When CuInSn (I-4m2) is calculated with r2SCAN, the average DOS within approximately ±0.4 eV of the Fermi level is 0.321 states/eV per atom and the energy per atom referenced to the P42/mmc atomic arrangement is -7.717 meV/atom. When Y4Au4SiGe3 (Cm) is calculated with r2SCAN, the average DOS within approximately ±0.4 eV of the Fermi level is 0.400 states/eV per atom. When La$_{5}$Nb$_{2}$O$_{12}$ (C2/m, no. 12) (+0.75% [100] uniaxial strain) is calculated with optPBE-vdW, the average DOS within approximately ±0.4 eV of the Fermi level is 0.111 states/eV per atom. We ran r2SCAN on Cu$_{3}$AsTe$_{4}$ (Pmn2$_{1}$, no. 31) and found that its average DOS within approximately ±0.4 eV of the Fermi level is 0.398 states/eV per atom. We ran PBEsol on V$_{3}$As$_{2}$ (P4/m, no. 83) and found that its average DOS within approximately ±0.4 eV of the Fermi level is 0.821 states/eV per atom, its spin polarisation near the Fermi level is 9.86 % and its largest atomic spin magnetic moment is 0.959 μB. We ran r2SCAN on CaEu$_{2}$Al$_{6}$Ge$_{6}$ (P$\bar{3}$1m, no. 162) and found that its average DOS within approximately ±0.4 eV of the Fermi level is 0.933 states/eV per atom, its spin polarisation near the Fermi level is 90.07 % and its largest atomic spin magnetic moment is 6.471 μB. We ran LDA on TaSn$_{2}$PtTe$_{8}$ (P3m1, no. 156) and found that its average DOS within approximately ±0.4 eV of the Fermi level is 0.517 states/eV per atom. We ran r2SCAN on Sr4Cr3O10 (I4/mmm) (+1.6% biaxial strain in the (001) plane, other dimensions held) (remark: not the ground state) and found that its average DOS within approximately ±0.4 eV of the Fermi level is 0.440 states/eV per atom, its spin polarisation near the Fermi level is 99.80 %, its largest atomic spin magnetic moment is 2.122 μB, its strain-induced change in total energy is 3.291 meV/atom and its average in-plane stress (σ$_{xx}$ + σ$_{yy}$)/2 (tensile > 0) is 4.732 GPa. We ran OFR2 on Co$_{13}$Sn$_{3}$ (Pm$\bar{3}$m, no. 221) and found that its average DOS within approximately ±0.4 eV of the Fermi level is 1.215 states/eV per atom, its spin polarisation near the Fermi level is -68.96 % and its largest atomic spin magnetic moment is 1.963 μB. When ScTiTa$_{2}$O$_{8}$ (P2, no. 3) is calculated with PBEsol, the average DOS within approximately ±0.4 eV of the Fermi level is 0.354 states/eV per atom, the spin polarisation near the Fermi level is 67.76 % and the largest atomic spin magnetic moment is 0.685 μB. We ran PBEsol on Ru$_{3}$Ir$_{3}$Co (Cm, no. 8) (moments aligned in the same direction) and found that its average DOS within approximately ±0.4 eV of the Fermi level is 1.051 states/eV per atom, its spin polarisation near the Fermi level is -7.28 % and its largest atomic spin magnetic moment is 1.538 μB. We ran LDA on Ca$_{2}$Sc$_{3}$Se$_{6}$ (C2/m, no. 12) (at the lattice parameters of Ca$_{2}$Sc$_{3}$S$_{6}$) and found that its average DOS within approximately ±0.4 eV of the Fermi level is 0.271 states/eV per atom. When La$_{4}$Zr$_{3}$TiBi$_{2}$Sb$_{2}$ (C2, no. 5) is calculated with PBEsol, the average DOS within approximately ±0.4 eV of the Fermi level is 1.138 states/eV per atom, the spin polarisation near the Fermi level is -6.43 % and the largest atomic spin magnetic moment is 0.150 μB. We ran HSE06 on Fe$_{8}$Si (I4/mmm, no. 139) (treated as non-magnetic) and found that its average DOS within approximately ±0.4 eV of the Fermi level is 0.484 states/eV per atom. When BaMn$_{2}$PSb (I4mm, no. 107) (ferromagnetic (110) planes stacked antiferromagnetically) is calculated with PBEsol+SOC (remark: doubtful: the average over energy may be far from the value at the Fermi level itself, and can even change the other way), the average DOS within approximately ±0.4 eV of the Fermi level is 0.833 states/eV per atom. We ran PBEsol on Sr3Fe2PbO9 (P-3m1) and found that its average DOS within approximately ±0.4 eV of the Fermi level is 0.318 states/eV per atom, its spin polarisation near the Fermi level is -38.83 % and its largest atomic spin magnetic moment is 2.625 μB. When HfTa$_{2}$VS$_{8}$ (P2/m, no. 10) is calculated with HSE06+D3(BJ), the average DOS within approximately ±0.4 eV of the Fermi level is 0.173 states/eV per atom, the spin polarisation near the Fermi level is -2.90 % and the largest atomic spin magnetic moment is 1.779 μB. When Ag$_{2}$NiGeSe$_{4}$ (I$\bar{4}$, no. 82) (ferromagnetic (110) planes stacked antiferromagnetically) is calculated with r2SCAN, the average DOS within approximately ±0.4 eV of the Fermi level is 0.416 states/eV per atom and the largest atomic spin magnetic moment is 1.043 μB. We ran PBEsol on FeIr$_{3}$ (Pm$\bar{3}$m, no. 221) (+0.75% [110] uniaxial strain) and found that its average DOS within approximately ±0.4 eV of the Fermi level is 1.106 states/eV per atom, its largest atomic spin magnetic moment is 2.267 μB, its strain-induced change in total energy is 1.126 meV/atom and its stress along the uniaxial loading direction (positive for tension) is 3.648 GPa. We ran r2SCAN on Ba$_{4}$ZrTaRu$_{2}$O$_{12}$ (R$\bar{3}$m, no. 166) (+1% (0001) biaxial strain) and found that its average DOS within approximately ±0.4 eV of the Fermi level is 0.223 states/eV per atom, its spin polarisation near the Fermi level is -99.26 %, its largest atomic spin magnetic moment is 0.954 μB, its strain-induced change in total energy is 2.073 meV/atom and its average in-plane stress (σ$_{xx}$ + σ$_{yy}$)/2 (tensile > 0) is 2.279 GPa. We ran r2SCAN on Mn$_{3}$Pt$_{4}$Ni (Cmmm, no. 65) (+1.2% [100] uniaxial strain) and found that its average DOS within approximately ±0.4 eV of the Fermi level is 0.564 states/eV per atom and its largest atomic spin magnetic moment is 3.906 μB. When NbZrW$_{2}$C$_{4}$ (P2/m, no. 10) is calculated with r²SCAN+rVV10+SOC, the average DOS within approximately ±0.4 eV of the Fermi level is 0.338 states/eV per atom. When Ti$_{3}$ZrC$_{3}$ (Cmcm, no. 63) is calculated with LDA, the average DOS within approximately ±0.4 eV of the Fermi level is 0.461 states/eV per atom. When Ni4Cu5Sn3 (P3m1) (+1% biaxial strain in the (11-20) plane) is calculated with PBEsol, the average DOS within approximately ±0.4 eV of the Fermi level is 0.473 states/eV per atom, the strain-induced change in total energy is 1.889 meV/atom and the average in-plane stress (σ$_{xx}$ + σ$_{yy}$)/2 (tensile > 0) is 2.273 GPa.